Formula  Symmetry  Functional  Remark  Formation energy [eV per atom]
Al4Pt2Ir  C2/m, no. 12  DFT (PBEsol)  -  -0.69
C12H10S2  P21/c  BEEF-vdW  doubtful: it includes the strain energy of another functional's geometry  0.10